Computed values

Within GGA-PBE, a neutral C antisite on the Ge site (site 1 of 5) in SnSi5Ge5C (Pm) (24-atom host supercell, chemical potentials taken from the elemental phases) (remark: doubtful: it includes the strain energy of another functional's geometry) is found to have a defect formation energy of 1.7 eV.

Within DFT-LDA, a neutral As vacancy (site 4 of 4) in ordered Al0.5Ga0.5As (Cm) (36-atom host supercell, chemical potentials taken from the elemental phases) is found to have a defect formation energy of 3.6 eV.

Within r²SCAN, a neutral Al vacancy in Ga2AlSb3 (P3m1) (24-atom host supercell, chemical potentials taken from the elemental phases) (remark: doubtful: it includes the strain energy of another functional's geometry) is found to have a defect formation energy of 2.7 eV.

Within MACE-MPA-0 (machine-learned potential), a neutral Al-on-As antisite (site 1 of 3) in Al3PAs2 (C222) (24-atom cell, from the pure elements) is found to have a defect formation energy of 2.6 eV.

A neutral Mg vacancy in B2 MgLu (Pm-3m) (32-atom cell, Mg-rich) was studied in r²SCAN, where its defect formation energy equals 1.7 eV.

A neutral Sn vacancy in Nb2CSn MAX phase (32-atom host supercell, chemical potentials taken from the elemental phases) was studied in GGA-PBEsol, where its defect formation energy equals 1.9 eV.

Within PBE+rVV10L, a neutral interstitial H atom in Cu2GaAlO4 (C2/m) ((10-10) biaxial strain ε = +2.4%, 32-atom cell, relative to the pure elements) (remark: doubtful: it includes the strain energy of another functional's geometry) is found to have a defect formation energy of 0.8 eV.

A neutral Cd antisite on the Hg site in CdHgZnS3 (P3m1) (24-atom host supercell, chemical potentials taken from the elemental phases) was studied in GGA-PBE, where its defect formation energy equals -1.0 eV.

A neutral Ti antisite on the Cr site in TiCrC2 (R-3m) (28-atom host supercell, chemical potentials taken from the elemental phases) was studied in PET-OMat-S (machine-learned potential), where its defect formation energy equals -1.9 eV.

Within GGA-PBE, a neutral Nb vacancy in A15 Nb3Os (32-atom cell, Nb-rich growth conditions) is found to have a defect formation energy of 3.5 eV.

A neutral Ge antisite on the Si site (site 5 of 5) in ordered Ge0.5Si2.5N4 (Pm) (28-atom host supercell, chemical potentials taken from the elemental phases) was studied in optB88-vdW (remark: doubtful: it includes the strain energy of another functional's geometry), where its defect formation energy equals 3.0 eV.

A neutral Ag vacancy in Ag2VAlO4 (P-3m1) (32-atom host supercell, chemical potentials taken from the elemental phases) was studied in GGA-PBE, where its defect formation energy equals -0.3 eV.

Within PBEsol+D3(BJ), a neutral Zn vacancy (site 4 of 5) in CaZn5O6 (P3m1) (36-atom host supercell, chemical potentials taken from the elemental phases) (remark: doubtful: it includes the strain energy of another functional's geometry) is found to have a defect formation energy of 6.3 eV.

Within PW91, a neutral interstitial Li atom in TiO2-II (Pbcn) (24-atom cell, Ti-rich growth conditions) (remark: doubtful: it includes the strain energy of another functional's geometry) is found to have a defect formation energy of -0.7 eV.

Within GGA-PBE, a neutral Sc vacancy in Sc3Al2GaN6 (R3) (24-atom host supercell, chemical potentials taken from the elemental phases) is found to have a defect formation energy of 9.6 eV.

Within SCAN, a neutral interstitial H atom in face-centered cubic Pt (27-atom host supercell, chemical potentials taken from the elemental phases) (remark: doubtful: it includes the strain energy of another functional's geometry) is found to have a defect formation energy of 0.7 eV.